Simulation summary

Compound  Space group  Case  Functional  Remark  Result
interstitial O₂ in a-InGaZnO with In:Ga:Zn = 5:1:6  -  void-adjacent site average, E_F = E_CBM, vs. O₂(g)  DD-PBE0  a learned potential made the glass; not checked against measurements, and a related check on crystals missed; without dispersion  formation energy (charge 0) 1.24 eV; formation energy (charge -1) 0.24 eV; formation energy (charge -2) -0.36 eV
unsupported 4-cation-layer ZrO₂ (1̄01) slab cleaved from the monoclinic P21/c phase  -  without adsorbed species  r²SCAN+rVV10  not checked against measurements; the film left that phase as it relaxed, and what it became depends on the search; the k-mesh can miss a band edge  ionisation energy (mean of both faces) 6.62 eV; electron affinity (mean of both faces) 2.34 eV; calculated band gap (counting any surface states) 4.28 eV
non-crystalline SiO₂ with free OH at an areal density of 1.4 nm⁻²  -  etch step (*O)3Si(OH) + H2O(g) → (*O)2Si(OH)2 + *OH (H2O breaking the Si-O back bond), Si center with Si-O distances of 1.62, 1.64, 1.64 and 1.66 Å before reaction, 1.66 Å bond cleaved, 1.45 nm² simulation cell  HSE06-D3(BJ)//r²SCAN+rVV10  one patch of a glass that a learned potential made; one site of one small amorphous model; the surface is metastable, as it has a lower form  calculated gap of the thin slab with its surface states (before the step) 6.90 eV; highest occupied level of the slab (before the step, relative to vacuum) -8.95 eV; lowest unoccupied level of the slab (before the step, relative to vacuum) -2.05 eV
gas-phase ion-pair formation e⁻ + Ir(C5Me5)(CO)2 → Ir(CO)2⁻ + C5Me5⁺ + e⁻  -  -  PBE0-D3(BJ)//ωB97X-D3(BJ)  not checked against measurements  thermochemical threshold energy at 0 K 8.80 eV
a-Al₂O₃/a-InGa₃Zn₂O₈ interface with a nearby oxygen vacancy  -  4.9 Å into the amorphous InGa3Zn2O8 from interface 1, total charge 0, reaction: the O vacancy + H2 → 2 H on its cations  hybrid DFT (HSE06)  one path at one site in one model; not checked against measurements  forward barrier 0.89 eV; reverse barrier 1.11 eV; reaction energy (final less initial state) -0.22 eV
reaction Ir(CH2CHCHCH2)Cp(g) + 121/12 O2(g) → Ir(s) + 9 CO2(g) + 10/3 H2(g) + 13/6 H2O(g)  -  -  r²SCAN+rVV10//rev-vdW-DF2  this method missed its lab check, putting depositions too far uphill  electronic reaction energy -41.82 eV; reaction free energy with each gas at 1 bar (200 °C) -43.86 eV; reaction free energy with each gas at 1 bar (300 °C) -44.22 eV; reaction free energy with each gas at 1 bar (400 °C) -44.61 eV
amorphous In-Zn mixed oxide with a molar In-to-Zn ratio of 1:1  -  O atom (bonded to 2 In and 2 Zn; 3.40 Å from the defect) at interstitial H (charge -1; as a hydroxyl; nearest metals Zn at 2.4 Å, Zn at 2.6 Å, Zn at 2.7 Å, Zn at 2.7 Å and Zn at 2.9 Å)  DFT (r2SCAN)  not checked against measurements; a learned potential made the glass; it may ionize in a larger cell; metals trap two of the electrons, and in HSE06 such forms are almost never as stable as charge +1; includes a lasting rearrangement of the glass; without the cell's charged background, about 0.2 eV higher per unit of positive charge; with the core hole its sign may differ  initial-state O 1s binding-energy shift (relative to its element's mean in the defect-free film) -0.34 eV; initial-state O 1s binding-energy shift (relative to the same atom without the defect) -0.19 eV
C substituting for N at the 180° domain wall on (213̄0) in wurtzite AlN  -  array of kinks spaced 2.5 cells apart on an IDB*, wall moves as the kinks move, defect of charge -1, wall area 123 Å²/defect  HSE06 on r²SCAN+rVV10 geometries  not checked against measurements  barrier for the same area of wall without the defect 1.497 eV
dissociative attachment (e + AgI → Ag⁻ + I, gas phase)  -  -  PBE0-D3(BJ)//ωB97X-D3(BJ)  not checked against measurements; includes a large, rough spin-orbit shift  thermochemical threshold energy at 0 K 1.27 eV
monoclinic hafnium oxide  P2₁/c  oxygen vacancy, 4-fold Hf-coordinated O site, mean distance 2.20 Å, total magnetic moment 1 μB for q = +1 and 0 μB for q = 0, metastable configuration for q = +1  hybrid DFT (HSE06)  such energies were too low in their lab check  vertical emission energy if radiative (electron capture at charge +1) 1.04 eV; vertical photoionization energy (electron release from charge 0) 3.05 eV
zinc-blende GeSi  F-43m  Mn on Ge's site, ordered model, neutral, 3 unpaired electrons  HSE06 (partly with r²SCAN force constants) + T-matrix and Boltzmann transport  the same calculation in r2SCAN missed its lab check; leaves out scattering by the defect's spin or reorientation; rough, as its electronic state depends on the k-points; the real, disordered material conducts heat much less well  threshold defect concentration (lowering the lattice thermal conductivity at 300 K by 10%) 6.1e+17 cm⁻³; threshold defect concentration (lowering the lattice thermal conductivity at 300 K by 50%) 1.5e+19 cm⁻³
an isolated pair of neutral Ne and Os atoms  -  lowest electronic state found, relative to the separate atoms  scalar-relativistic MP2  not checked against measurements; lacks spin-orbit coupling, which matters here  interaction energy (1.5 Å apart) 9.177 eV; interaction energy (1.6 Å apart) 6.384 eV; interaction energy (1.8 Å apart) 2.944 eV; interaction energy (2 Å apart) 1.489 eV; interaction energy (2.2 Å apart) 0.813 eV; interaction energy (2.4 Å apart) 0.458 eV
CH3Br adsorbed on Al-terminated Al3Ti(110)  -  -  rev-vdW-DF2  -  zero-point energy change on adsorption 0.02 eV; net Bader charge on the adsorbate -0.05 e; work function change on adsorption (one adsorbate per 1.4 nm²) -0.41 eV; highest harmonic wavenumber of the adsorbate 3108 cm-1
an isolated pair of neutral Mg and Sn atoms  -  lowest electronic state found, spin-unrestricted  scalar-relativistic r²SCAN  -  expectation value of S² (1.8 Å apart) 2.08; expectation value of S² (2 Å apart) 2.11; expectation value of S² (2.2 Å apart) 2.12; expectation value of S² (2.4 Å apart) 2.13
amorphous Ga-Zn mixed oxide with a molar Ga-to-Zn ratio of 1:1  -  O atom (bonded to 1 Ga and 3 Zn; 2.66 Å from the defect) at interstitial H (charge -1; as H on metal; nearest metals Zn at 1.6 Å, Ga at 2.6 Å, Zn at 2.6 Å, Zn at 3.0 Å and Ga at 3.1 Å)  LAK on r²SCAN geometries  such values missed their lab check; a learned potential made the glass; usually not the lowest form at this charge  quadrupole coupling C_Q of ¹⁷O 1.88 MHz
the gas-phase dissociative electron attachment e⁻ + Sn(NH2)4 → Sn(NH2)3⁻ + NH2  -  -  CCSD(T)//ωB97X-D3(BJ)  not checked against measurements  thermochemical threshold energy at 0 K 1.13 eV